formula & space group & case & functional & remark & formation energy [eV] \\
\hline
PtS2 & Fd-3m & neutral S-on-Pt antisite, 24-atom cell, S-rich & r2SCAN meta-GGA & - & 1.57 \\
monoclinic CuCdAlS$_3$ & Cm, monoclinic & neutral vacant sulfur site (next to 2 Al, 1 Cd and 1 Cu), 36-atom cell, from the pure elements & r²SCAN+SOC & doubtful: it includes the strain energy of another functional's geometry & 3.90 \\
orthorhombic Ag$_3$NbSe$_2$Te$_2$ & Cmm2, orthorhombic & neutral niobium self-interstitial, 32-atom cell, from the pure elements & N12 & doubtful: it includes the strain energy of another functional's geometry & 1.43 \\
tetragonal HfRh$_2$Zn & P4/mmm, tetragonal & neutral vacant rhodium site, 32-atom cell, from the pure elements & r2SCAN meta-GGA & - & 2.91 \\
RuZnSn4 & I4/mcm & neutral Zn-on-Sn antisite, 24-atom cell, from the pure elements & HSE06 hybrid DFT & doubtful: it includes the strain energy of another functional's geometry & -0.09 \\
monoclinic MgHfTi$_2$O$_7$ & C2, monoclinic & neutral titanium self-interstitial, 33-atom cell, from the pure elements & r2SCAN meta-GGA & doubtful: the cell isn't fully relaxed & 1.06 \\
monoclinic Ti$_8$Al$_4$C$_3$N & P2/m, monoclinic & neutral nitrogen self-interstitial, 32-atom cell, from the pure elements & DFT-LDA & doubtful: it includes the strain energy of another functional's geometry & -2.04 \\
tetragonal SrAu$_2$ZnGa & I-4m2, tetragonal & neutral gallium antisite on the gold site, 25-atom cell, from the pure elements & HSE06 hybrid DFT & doubtful: it includes the strain energy of another functional's geometry & 0.17 \\
Au7CuAl2 & I4/mmm & neutral Cu-on-Al antisite, 30-atom cell, from the pure elements & BEEF-vdW & doubtful: it includes the strain energy of another functional's geometry & 0.95 \\
tetragonal ordered Ca$_4$As$_{2.5}$P$_{0.5}$ & I-4, tetragonal & neutral vacant calcium site (site 2 of 2), 28-atom cell, from the pure elements & GGA-PBEsol & doubtful: a reported test of magnetic order or of stability may not show what is said of it & 2.82 \\
Hf2ZrTiO8 & C2/m & neutral Hf vacancy, 36-atom cell, from the pure elements & GGA-PBEsol & - & 16.94 \\
rhombohedral Sc$_4$Ag$_2$ZnAl & R-3m, rhombohedral & neutral vacant aluminum site, 32-atom cell, from the pure elements & SevenNet-0 (machine-learned potential) & - & 1.53 \\
orthorhombic ordered Sn$_{0.5}$Ge$_{0.25}$Si$_{0.25}$O$_2$ & Imm2, orthorhombic & neutral vacant oxygen site (site 1 of 4), 36-atom cell, from the pure elements & HSE06 hybrid DFT & - & 4.05 \\
tetragonal Nb$_2$Ir$_9$Rh & P4/mmm, tetragonal & neutral vacant iridium site (site 4 of 4), 48-atom cell, from the pure elements & HSE06 hybrid DFT & doubtful: it includes the strain energy of another functional's geometry & 2.89 \\
monoclinic Zn$_6$S$_5$Te & C2, monoclinic & neutral vacant zinc site (site 2 of 3), 36-atom cell, from the pure elements & HSE06 hybrid DFT & doubtful: it includes the strain energy of another functional's geometry & 4.89 \\
rhombohedral Mg$_2$CdZn$_4$O$_7$ & R3m, rhombohedral & neutral vacant zinc site (site 1 of 4), 42-atom cell, from the pure elements & rMS-RPBEl & doubtful: it includes the strain energy of another functional's geometry & 5.32 \\